Compound  Symmetry  System  Functional  Remark  Formation energy [eV/atom]
Hf3WCN3  P4mm  -  rSCAN  doubtful: it includes the strain energy of another functional's geometry  -1.34
Pb2FeTaO6  Fm-3m  ferromagnetic order  revTPSS  doubtful: it includes the strain energy of another functional's geometry  -1.75